Computed values

L12 Pt3In(111) surface (Pm-3m), 6.9 Å film by GGA-PBEsol → workfunction 5.08 eV